Simulation summary

Q: What does r²SCAN give for hexagonal LaVSi3 [P63/mmc]?
A: The electrons per atom (filled shells, La 5d) is 2.3, the band centre from the Fermi level (filled shells, La 5d) is -3.53 eV, the electrons per atom (filled shells, La 4f) is 0.3, the band centre from the Fermi level (filled shells, La 4f) is -1.66 eV, the electrons per atom (filled shells, V 3d) is 4.0 and the band centre from the Fermi level (filled shells, V 3d) is -1.67 eV.

Task: estimate the r²SCAN result for tetragonal EuCu6P2 [P4/mmm].
Answer: magnetisation 0.60 T and spin polarisation at Fermi level 35 %

Q: What does r²SCAN give for orthorhombic ZrZnAl [Imma]?
A: The states at the Fermi level per eV per atom of its element (Zr 4d) is 0.99, the states at the Fermi level per eV per atom of its element (Zn 3d) is 0.016 and the states at the Fermi level per eV per atom of its element (Al 3p) is 0.20.

Q: What does r²SCAN give for V2MoCo9 [R3m]?
A: The nearest neighbours (Co–Co) is 2.44 Å, the nearest neighbours (V–Co) is 2.45 Å and the nearest neighbours (Mo–Co) is 2.48 Å.

Task: estimate the r²SCAN result for trigonal Rb3AcV2O8 [P-3m1].
Answer: theoretical band gap 4.0 eV

Task: estimate the r²SCAN result for ScIr6Ga5 [Immm].
Answer: electrons per atom (filled shells, Sc 3d) 1.9, band centre from the Fermi level (filled shells, Sc 3d) -3.90 eV, electrons per atom (filled shells, Ir 5d) 8.1, band centre from the Fermi level (filled shells, Ir 5d) -3.76 eV, electrons per atom (filled shells, Ga 4s) 1.0 and band centre from the Fermi level (filled shells, Ga 4s) -8.80 eV

Task: estimate the r²SCAN result for tetragonal MgZrGa [I4/mmm].
Answer: electrons per atom (filled shells, Zr 4d) 3.1, band centre from the Fermi level (filled shells, Zr 4d) -1.45 eV, electrons per atom (filled shells, Ga 4s) 1.3, band centre from the Fermi level (filled shells, Ga 4s) -6.37 eV, electrons per atom (filled shells, Ga 4p) 2.9 and band centre from the Fermi level (filled shells, Ga 4p) -2.01 eV

Q: What does r²SCAN give for tetragonal Rh4PtGa5 [P4/mmm]?
A: The electrons per atom (filled shells, Rh 4d) is 8.4, the band centre from the Fermi level (filled shells, Rh 4d) is -3.13 eV, the electrons per atom (filled shells, Pt 5d) is 9.0, the band centre from the Fermi level (filled shells, Pt 5d) is -4.10 eV, the electrons per atom (filled shells, Ga 4s) is 1.0 and the band centre from the Fermi level (filled shells, Ga 4s) is -8.19 eV.

Task: estimate the r²SCAN result for hexagonal LaNi4Al [P-6m2].
Answer: unscreened plasma energy of free electrons 3.51 eV, least unscreened plasma energy over polarisations 2.83 eV, lowest plasmon 12.46 eV, plasmonic quality −ε1/ε2 at 633 nm 0.28, sunlight absorbed by an opaque piece 38 % and daylight through a 10 nm film 25 %

Task: estimate the r²SCAN result for monoclinic Sc6SbSe3 [P21/m].
Answer: resistivity times mean free path along worst axis 54.7 ×10⁻¹⁶ Ω m²

Task: estimate the r2SCAN+rVV10 result for orthorhombic La2YAuTe5 [Cmc21].
Answer: nearest neighbours (Au–Te) 2.72 Å, nearest neighbours (Y–Te) 2.97 Å and nearest neighbours (La–Te) 3.24 Å

Q: What does r²SCAN give for tetragonal BaZn2GaAl [I-4m2]?
A: The volume is 22 Å³/atom.

Q: What does HSE06 give for monoclinic LiTlFe2Br8 [C2/m]?
A: The theoretical least direct gap is 2.79 eV and the theoretical band gap with spin-orbit coupling is 2.65 eV.

Task: estimate the r²SCAN result for rhombohedral AuInGa2 [R3m].
Answer: reflectance (450 nm) 74 %, reflectance (550 nm) 78 %, reflectance (633 nm) 81 % and reflectance (650 nm) 81 %

Task: estimate the r²SCAN result for hexagonal Pd6Ga2Sb [P-62m].
Answer: colour CIELAB (L*) 80, colour CIELAB (a*) -3, colour CIELAB (b*) 3 and colour CIELAB (C*) 4

Task: estimate the r²SCAN result for orthorhombic platinum monogermanide.
Answer: mean Bader charge (Pt) -0.63 e and mean Bader charge (Ge) 0.63 e